DFT results

rocksalt-structured MgO/ZnO superlattice with (111) interfaces, period of 3 + 1 cation planes, relaxed to zero stress, R-3m, pseudocubic frame with a ≤ b ≤ c; GGA-PBEsol (remark: the same calculation in r2SCAN+rVV10 missed its lab check); soft-mode frequency ωs in the a direction 123 cm^-1; soft-mode frequency along the b axis 123 cm^-1; ω_soft (E ∥ c) 123 cm^-1; ratio of the soft-mode dielectric strength to the ionic permittivity along a 0.12; soft-mode fraction of the ionic dielectric tensor component ε_ion,bb 0.12; soft-mode fraction of the ionic dielectric constant along c 0.12
rutile-type TiO2 with 1 substitutional Y on the Ti sublattice and 1 interstitial Li per 16-formula-unit cell, space group P1, lowest-energy configuration sampled, fully relaxed at zero pressure, a ≤ b in the parent rutile frame; GGA-PBEsol (remark: the same calculation in r2SCAN+rVV10 missed its lab check; the rutile cell can't hold a distortion that may lower it; undoped rutile TiO2 comes out much too soft); soft-mode frequency ωs in the a direction 63 cm^-1; soft-mode frequency along the b axis 135 cm^-1; ω_soft (E ∥ c) 60 cm^-1; ratio of the soft-mode dielectric strength to the ionic permittivity along a 0.11; soft-mode fraction of the ionic dielectric tensor component ε_ion,bb 0.10; soft-mode fraction of the ionic dielectric constant along c 0.25
perovskite (SrZrO3)_8 cell with 1 O missing and Ca occupying 1 of the Zr positions, most favorable arrangement found, cell and ions relaxed, space group P1, referred to pseudo-cubic axes a ≤ b ≤ c; r²SCAN+rVV10 (remark: this method missed its lab check; the cell is polar, so this may be a frozen ferroelectric's response); soft-mode frequency ωs in the a direction 43 cm^-1; soft-mode frequency along the b axis 233 cm^-1; ω_soft (E ∥ c) 217 cm^-1; ratio of the soft-mode dielectric strength to the ionic permittivity along a 0.23; soft-mode fraction of the ionic dielectric tensor component ε_ion,bb 0.11; soft-mode fraction of the ionic dielectric constant along c 0.08
perovskite BaZrO3 with 1 La for Ba and 1 K for Ba in 8 formula units, lowest arrangement found, stress-free, space group P-4m2, pseudocubic axes a ≤ b ≤ c; GGA-PBEsol (remark: the same calculation in r2SCAN+rVV10 missed its lab check); soft-mode frequency ωs in the a direction 64 cm^-1; soft-mode frequency along the b axis 64 cm^-1; ω_soft (E ∥ c) 60 cm^-1; ratio of the soft-mode dielectric strength to the ionic permittivity along a 0.14; soft-mode fraction of the ionic dielectric tensor component ε_ion,bb 0.14; soft-mode fraction of the ionic dielectric constant along c 0.20